Computed values

Q: What does RPBE//r2SCAN+rVV10 give for the etch step (*Si)2(*SiBr)SiBr + H2O(g) → (*Si)2(*SiBr)Si(OH) + HBr(g) (H2O replacing Br) on Br/Si(100)-(2×1) with Br-Si-Si-Br dimers (1.18 nm² cell) (remark: r2SCAN+rVV10 missed its lab check on barriers; a higher saddle may lie on the way; the saddle covers only a later part of the step; the saddle covers only part of the step; the saddle may be that of another motion)?
A: The activation energy of the reverse reaction starting from the adsorbed products is 1.19 eV.

Q: What does HSE06 give for the point defect $\mathrm{V_{Zr}}$ in tetragonal ZrSiO$_{4}$ (I4$_{1}$/amd) (charge -1, spin 1/2, about C1 symmetry, nucleus: Si with 4 O at 1.61 to 1.70 Å, 1.7 Å from the atom with the most spin) (remark: this charge is never the stable one; the state is in doubt)?
A: The net unpaired spin inside the atomic Voronoi polyhedron is -0.004 electrons, the integrated s spin density inside the atomic PAW sphere is -0.004 electrons, the integrated p spin density inside the atomic PAW sphere is -0.009 electrons and the d-projected spin magnetization within the atom's PAW sphere is 0.003 electrons.

Task: estimate the HSE06 result for Al on Ti's site next to Y on Ti's site in anatase TiO2 (I41/amd) (charge -1, spin 1/2, about Cs symmetry, nucleus: Ti with 6 O at 1.83 to 2.16 Å, 2.16 Å from the atom with the most spin) (remark: this charge is never the stable one).
Answer: isotropic part of the ⁴⁷Ti hyperfine tensor 2.73 MHz, ⁴⁷Ti anisotropic hyperfine coupling b (A∥ = a + 2b) -0.14 MHz, ⁴⁷Ti quadrupolar coupling constant 33.8 MHz, asymmetry of the EFG tensor 0.38, net unpaired spin inside the atomic Voronoi polyhedron -0.019 electrons and integrated s spin density inside the atomic PAW sphere -0.001 electrons

Q: What does PBEsol give for ruthenium atoms randomly occupying tungsten lattice sites in hexagonal WC (P-6m2) (2.9 per 100 lattice sites, or 6% of the W sites)?
A: The typical nearest-neighbor distance d(Ru–Ru) is 5.17 angstrom, the typical separation of Ru from its nearest W neighbour is 2.82 angstrom, the typical separation of Ru from its nearest C neighbour is 2.18 angstrom, the typical nearest-neighbor distance d(W–W) is 2.82 angstrom, the typical separation of W from its nearest C neighbour is 2.18 angstrom and the typical nearest-neighbor distance d(C–C) is 2.81 angstrom.

Task: estimate the rev-vdW-DF2 result for an ordered monolayer of the carboxylic acid C11H5F17O2 (R-COOH → RCOO* + H*, R = 1H,1H,2H,2H-perfluorodecyl, H* on a surface anion) on pristine GaN(10-10) (2.43 molecules per nm², 2 per cell) (remark: this kind of calculation missed its lab check; such changes were mostly too negative).
Answer: work function shift relative to the uncoated surface, from the vacuum potential step in the absence of band bending -0.07 eV

Task: estimate the harmonic transition-state theory on optB88-vdW//rev-vdW-DF2 result for the reaction TiCpCl3* → TiCpCl2* + Cl* on Al-terminated Al3Ti(110) precovered with 17.1 H per nm² (1.4 nm² cell) (remark: the same calculation in rev-vdW-DF2 missed its lab check on clean surfaces' barriers; the layer rearranges into a higher form than its reference, and a lower one may exist; the search may have missed a lower arrangement of the layer; any barrier to entering the layer is left out; may be too fast, as any rise to the separated fragments isn't counted).
Answer: base-10 logarithm of the reaction probability per incident gas molecule at 300 °C, if not blocked by the layer 0.0

Task: estimate the r2SCAN+rVV10 result for the reaction Ti-O + H2 → Ti-H + H-O of one molecule with one Ti-O bond in amorphous SrTiO3 (at one 1.84 Å bond picked for a low product, with the attacked Ti bonded to 5 O, and the leaving O to 1 Ti and 4 Sr at angles of 89°, 95°, 105° and 159° to the bond) (remark: this method missed its lab check on reaction energies; a learned potential made the glass; other bonds change too; the search is unsure in glasses with a metal; reducing the cations instead may be far more favourable; the attacked bond doesn't fully break).
Answer: Gibbs free energy of reaction at 25 °C with each gas at 1 bar 0.61 eV, Gibbs free energy of reaction at 400 °C with each gas at 1 bar 1.10 eV and Gibbs free energy of reaction at 900 °C with each gas at 1 bar 1.74 eV

Task: estimate the RPBE-D3(0) on r2SCAN+rVV10 geometries result for an individual Si atom on an unsupported graphene layer without defects (at the transition state for passing through) (remark: bonds of the sheet break open).
Answer: magnitude of the largest atomic moment opposing the main one, in its PAW sphere 0.12 Bohr magnetons and largest site-projected magnetic moment, absolute value within its PAW sphere 0.24 Bohr magnetons

Task: estimate the optB88-vdW on rev-vdW-DF2 geometries result for an ordered monolayer of the phosphonic acid C8H19O3P (R-PO(OH)2 → RPO3H* + ½ H2, R = octyl) on pristine TiC(100) (3.57 molecules per nm², 1 per cell) (remark: this kind of calculation missed its lab check; such changes were mostly too negative; noisy by about 0.05 eV).
Answer: work function change upon coating -0.16 eV

Q: What does PBEsol on HSE06 geometries give for the ($\mathrm{Nb_{Zr}}$ + $\mathrm{V_{O}}$) complex in m-ZrO$_{2}$ (charge 0, spin 1/2, on the O site with 4 Zr at a mean 2.21 Å, about C1 symmetry, nucleus: Zr with 6 O at 2.03 to 2.31 Å, 3.35 Å from the atom with the most spin) (remark: hardly checked against measurements for such a metal; the isotropic part is numerically unsure by about 3 MHz; the isotropic part lacks core polarization)?
A: The a$_{iso}$(⁹¹Zr) is 5.99 MHz.

Q: What does HSE06 on r2SCAN geometries give for an O atom (bonded to 1 Ga and 3 Zn; 3.87 Å from the defect) at an O vacancy (charge +2; the missing O was bonded to 3 In; nearest metals In at 2.5 Å, In at 2.6 Å, In at 3.0 Å, Zn at 3.2 Å and Zn at 3.4 Å) in amorphous InGaZnO_x (In/Ga/Zn molar ratio 3/1/2) (remark: such values missed their lab check; a learned potential made the glass; the sign means little, as η is near 1)?
A: The ¹⁷O NMR quadrupolar coupling parameter C_Q is -3.01 MHz.

Q: What does rev-vdW-DF2 give for scission of surface-bound CCHCCCHCHCC into surface-bound CHCCCHCHCC and a carbon adatom on Rh(100) (remark: close to its periodic image, so may depend on the cell's size)?
A: The length of the breaking C-C bond at the TS is 1.87 angstrom, the magnitude of the TS imaginary frequency with the slab atoms held fixed is 293 cm-1, the Bader charge on the adsorbate in the transition state (net) is -1.27 e and the ZPE correction to the forward barrier is -0.04 eV.

Q: What does RPBE on r2SCAN geometries give for Ta diffusion via vacancies in hexagonal VN (P-6m2) (on V's site, paired with a vacancy of V, rich limits set by the pure elements or spontaneous vacancies, ignoring other compounds) (remark: the same calculation in r2SCAN missed its lab check; diffusion in real samples may be far faster)?
A: The E$_{a}$ for diffusion, equilibrium c$_{v}$, V-rich is 6.50 eV and the E$_{a}$ for diffusion, equilibrium c$_{v}$, N-rich is 4.55 eV.

Q: What does r2SCAN+rVV10 give for a polar o-phase (Pca21) Hf$_{0.5}$Zr$_{0.5}$O$_{2}$ (001) film with 6 layers of metal ions and vacuum on both sides (polar axis c, Hf and Zr in alternate planes, with 1 HCl taken up on each face per 26 Å² cell, faces named by its polarization as cut) (remark: not checked against measurements; the film left that phase as it relaxed, and what it became depends on the search)?
A: The surface excess stress per side of the slab, parallel to the 5.04 Å cell axis (negative if compressive) is -1.43 N/m, the half the slab's total excess 2D stress perpendicular to the 5.04 Å lattice vector (tensile positive) is -0.23 N/m and the magnitude of the excess shear stress per face along the 5.04 Å cell edge is 1.77 N/m.

Task: estimate the rev-vdW-DF2 result for Cu(hfac)(cod) adsorbed on Al-terminated θ-CuAl2(001) precovered with 15.9 Al per nm² (1.83 nm² cell, cod: 1,5-cyclooctadiene, hfac: hexafluoroacetylacetonate) (remark: this method missed its lab check on clean surfaces; the surface itself rearranges; a bond is so stretched that an adsorbate may be little more than its pieces; an adsorbed state may be short-lived; it may split as it lands; the clean surface was searched harder than the layer).
Answer: ΔE$_{ads}$ relative to the clean surface (positive = weaker adsorption) 0.20 eV

Q: What does DD-r2SCAN give for W on Hf's site next to a vacancy of O in monoclinic HfO2 (P21/c) (on the O site with 3 Hf neighbours at a mean 2.08 Å, net spin 2 μB at charge 0 and 3 μB at charge -1, in a metastable form at charge 0) (remark: such barriers missed their lab check, and real ones can be far lower)?
A: The height of the crossing point above the initial-state minimum in the configuration coordinate diagram, electron capture at q = 0 is 0.16 eV and the Marcus barrier for electron capture in charge state 0 is 0.14 eV.

Q: What does LAK on r2SCAN geometries give for rutile GeO2 (P42/mnm) with H on 1.04% of the O sites (7.5×10²⁰ cm⁻³) (periodic array of neutral dopants, at the undoped r2SCAN lattice, no spin-orbit coupling) (remark: the same calculation in HSE06 missed its lab check)?
A: The calculated change in E$_{g}$ on adding as many electrons to the undoped host in jellium is 0.003 eV, the optical gap widening in a charged cell of the undoped host with as many extra electrons and a uniform positive background is 1.027 eV, the optical mass m$_{opt}$ with the donors replaced by host atoms and jellium at the same free-electron count is 0.415 m_e and the unscreened plasma frequency of the undoped host with the same number of electrons in a jellium background is 1.57 eV.

Task: estimate the rev-vdW-DF2 result for a cluster of 2 cobalt atoms on bare bixbyite-structured In$_{2}$O$_{3}$(111) (lowest form found, including any reaction with the surface) (remark: the same calculation in r2SCAN+rVV10 missed its lab check; it reacts with the surface, and a lower structure may well be missing).
Answer: cluster binding energy per atom vs. separated adatoms on the surface (positive = bound) 0.07 eV, excess energy per atom relative to the bulk metal 1.45 eV and binding energy per atom relative to free atoms (positive = bound) 3.72 eV

Q: What does HSE06 on r2SCAN+rVV10 geometries give for a bilayer of GaSe-type GaInS2 (S-In-Ga-S from the bottom) on HfSe2 in AbC BaaB stacking (sites lettered from the bottom, anions in capitals, strained to a common lattice) (remark: not checked against measurements)?
A: The valence band maximum at the Γ point with respect to the top-surface vacuum level is -5.687 eV, the proportion of the valence-band-edge state localised in layer 1 from the bottom is 100 %, the proportion of the valence-band-edge state localised in layer 2 from the bottom is 0.00 %, the CB edge position (M point) vs. top vacuum level is -4.494 eV, the layer-resolved CBM weight (layer 1, numbered bottom to top) is 99 % and the layer-resolved CBM weight (layer 2, numbered bottom to top) is 1 %.

Q: What does rev-vdW-DF2 on r2SCAN+rVV10 geometries give for the reaction Sn-O + NH3 → Sn-NH2 + H-O of one molecule with one Sn-O bond in amorphous ZnSnO$_{3}$ network (at one 1.96 Å bond picked for a low transition state, with the attacked Sn bonded to 5 O, and the leaving O to 1 Sn and 2 Zn at angles of 110° and 112° to the bond) (remark: the same calculation in r2SCAN+rVV10 missed its lab check on reaction energies; a learned potential made the glass; other bonds change too; the search is unsure in glasses with a metal; the attacked bond doesn't fully break; includes a lasting rearrangement of the glass)?
A: The overall reaction energy from the free gas molecule and guest-free glass to the product (negative if downhill) is 0.60 eV.

Q: What does LAK ΔSCF on r2SCAN geometries give for a metal with a share of the trapped electrons at interstitial H (charge -1; with two electrons trapped on metals) in amorphous oxide of Ga and Zn in the atomic ratio 2:1 (remark: not checked against measurements; a learned potential made the glass; without the cell's charged background, about 0.2 eV higher per unit of positive charge; some sites may ionize in a larger cell; some sites aren't minima in HSE06; most sites include a lasting rearrangement of the glass)?
A: The Zn 2p core-level shift (CLS) averaged over 21 Zn sites and referenced to the mean Zn binding energy in the defect-free film is -0.30 eV, the minimum Zn 2p core-level shift (CLS) across 21 Zn sites, referenced to the mean Zn binding energy in the defect-free film is -0.99 eV, the Zn 2p binding energy minus its mean over Zn atoms in the defect-free film, highest of 21 sites where the atom in question is Zn is 0.31 eV, the avg. ΔBE(Zn 2p) (3 sites bonded to 2 O, vs. mean Zn BE of the defect-free film) is -0.16 eV and the avg. ΔBE(Zn 2p) (18 sites bonded to 3 O, vs. mean Zn BE of the defect-free film) is -0.32 eV.

Q: What does r2SCAN give for the recoil ejection of SiO3 from the surface of (10-10) facet of β-Si$_{3}$N$_{4}$, bare before replacement of 2 N by 3 O at 3.0 nm⁻² (kick along the outward normal to the group SiO3 as a whole with ligands that it shared with its neighbours, which has 1 Si-N and 3 O-Si bonds to the surface and whose Si lies 1.04 Å below the highest atom, 1.32 nm² cell at 0 K)?
A: The length of the Si-N bond anchoring it to the surface prior to recoil is 1.74 angstrom, the mean length of its O–Si bonds with the surface prior to the kick is 1.68 angstrom, the mean silicon-oxygen bond length within the group before the kick is 1.68 angstrom, the pre-recoil total Bader charge of the fragment is -1.65 e, the QTAIM charge of the kicked Si atom prior to the kick is 3.16 e and the avg. Bader charge (bonded N neighbors, pre-kick) is -2.28 e.

Q: What does transition-state theory on rev-vdW-DF2//r2SCAN+rVV10 give for the reaction HCl(g) → Cl* + H* (dissociative adsorption) at two atoms of one trimer (bare As and bare As) on clean InAs(111)B-2×2 (1.92 nm² cell) (remark: r2SCAN+rVV10 missed its lab check on barriers; a lower path may exist)?
A: The decadic logarithm of the rate per available site in 1/s, from the gas phase over the barrier, at 1 Torr and 400 °C is -3.6, the decadic logarithm of the rate per available site in 1/s, from the gas phase over the barrier, at 1 Torr and 550 °C is -2.3, the decadic logarithm of the rate per available site in 1/s, from the gas phase over the barrier, at 1 Torr and 700 °C is -1.4, the log10 k (s⁻¹) for barrier crossing from the adsorbed state, 400 °C is 3.7 and the log10 k (s⁻¹) for barrier crossing from the adsorbed state, 550 °C is 5.3.

Task: estimate the optB88-vdW on rev-vdW-DF2 geometries result for an ordered monolayer of the alkyne C14H26 (R-C≡CH → RCC* + ½ H2, R = dodecyl) on pristine RuAl(110) (3.99 molecules per nm², 1 per cell) (remark: not checked against measurements; r2SCAN+rVV10's magnetism here may be an artefact; noisy by about 0.05 eV).
Answer: work function of the unfunctionalized surface 4.92 eV

Q: What does PBE0-D3(BJ) on r2SCAN+rVV10 geometries give for the reaction Ge-Se + HCl → Ge-Cl + H-Se of one molecule with one Ge-Se bond in amorphous GeSe$_{2}$ network (at one 2.44 Å bond picked for a low transition state, with the attacked Ge bonded to 2 Se, and the leaving Se to 2 Ge at an angle of 94° to the bond) (remark: the same calculation in r2SCAN+rVV10 missed its lab check on reaction energies; a learned potential made the glass; the attacked bond doesn't fully break)?
A: The overall reaction energy from the free gas molecule and guest-free glass to the product (negative if downhill) is -0.09 eV.

Q: What does HSE06 on r2SCAN geometries give for an O atom (bonded to 1 In and 2 Ga at 1.82 to 2.03 Å) in amorphous InGaZnO_x (In/Ga/Zn molar ratio 1/4/1) (defect-free, quenched sample 3) (remark: such values missed their lab check; a learned potential made the glass)?
A: The ¹⁷O NMR quadrupolar coupling parameter C_Q is 5.53 MHz.

Q: What does r2SCAN on HSE06 geometries give for the ($\mathrm{F_{O}}$ + $\mathrm{Hf_{Y}}$) complex in cubic Y$_{2}$O$_{3}$ (charge -1, spin 1/2, on the Y site with 6 O at a mean 2.28 Å, about C1 symmetry, nucleus: Y with 5 O at 2.22 to 2.36 Å and 1 F at 2.32 Å, with the most spin)?
A: The net unpaired spin inside the atomic Voronoi polyhedron is 0.203 electrons.

Q: What does rev-vdW-DF2 give for an ordered monolayer of the carboxylic acid C7HF5O2 (R-COOH → RCOO* + ½ H2, R = pentafluorophenyl) on clean aluminum (111) surface (2.9 molecules per nm², 1 per cell)?
A: The average number of molecule–surface bonds is 2 per molecule and the bond length ⟨r(O_mol–Al_surf)⟩ is 1.91 angstrom.

Q: What does r2SCAN give for a self-supporting film (orientation (101), thickness 2.96 nm) of tetragonal Al$_{3}$Hf (I4/mmm) (D022 structure, 33 atomic layers, both faces Al-terminated and cut 0.90 Å above the next Al layer) (remark: this method missed its lab check on elements' work functions; partly reconstructed from the ideal cut)?
A: The electron work function is 4.17 eV.

Task: estimate the r2SCAN result for an O atom (bonded to 2 Ga and 1 Zn; 3.14 Å from the defect) at interstitial H (charge -1; as a hydroxyl; nearest metals Ga at 2.4 Å, Ga at 2.5 Å, Ga at 2.5 Å, Ga at 2.6 Å and Zn at 2.6 Å) in amorphous Ga-Zn oxide (Ga:Zn = 5:1) (remark: such values missed their lab check; a learned potential made the glass; metals trap two of the electrons; includes a lasting rearrangement of the glass).
Answer: ¹⁷O NMR quadrupolar coupling parameter C_Q 6.02 MHz and asymmetry η$_{Q}$ of the quadrupole coupling tensor 0.40

Q: What does LAK on r2SCAN geometries give for an O atom (bonded to 4 In; 3.08 Å from the defect) at an O vacancy holding two H (charge +2; as one H on metal and a hydroxyl; the missing O was bonded to 2 In and 1 Zn; nearest metals Zn at 1.9 Å, In at 2.3 Å, In at 2.5 Å, Zn at 2.7 Å and In at 3.4 Å) in amorphous In-Zn oxide (In:Zn = 5:1) (remark: such values missed their lab check; a learned potential made the glass)?
A: The ¹⁷O NMR quadrupolar coupling parameter C_Q is 2.19 MHz.

Task: estimate the harmonic transition-state theory on rev-vdW-DF2 result for the formation of 2 SiH$_{3}$* from Si$_{2}$H$_{6}$* on Ru(0001) with acac preadsorbed at an areal density of 2.5 nm⁻² (1.59 nm² cell, acac: acetylacetonate) (remark: this method missed its lab check on clean surfaces' barriers; any barrier to entering the layer is left out).
Answer: base-10 logarithm of the reaction probability per incident gas molecule at 300 °C, if not blocked by the layer 0.0